Calculated properties

Q: What does transition-state theory on r²SCAN+rVV10 (no better than guessing on published processes) give for the initial uptake of RuO4 with no inhibitor on TiN(111), with a full layer of NH in the places of the next N versus amorphous SiO2 with 4.1 OH per nm² (precursor at 10 Pa) (remark: this method missed its lab check on sticking probabilities; first steps on ideal surfaces, not a film's selectivity; one patch of a glass that a learned potential made; the limits are for a further step that takes 1 s or no time; the slab has a lower form; this approach missed its lab check on selectivity; uptake on NH-covered TiN may be too high)?
A: The lower limit of log10 of the uptake rate on NH-covered TiN over that on SiO2 (150 °C) is 11.3, the lower limit of log10 of the uptake rate on NH-covered TiN over that on SiO2 (250 °C) is 10.0, the lower limit of log10 of the uptake rate on NH-covered TiN over that on SiO2 (350 °C) is 9.1, the upper limit of log10 of the uptake rate on NH-covered TiN over that on SiO2 (150 °C) is 23.4, the upper limit of log10 of the uptake rate on NH-covered TiN over that on SiO2 (250 °C) is 22.0 and the upper limit of log10 of the uptake rate on NH-covered TiN over that on SiO2 (350 °C) is 21.1.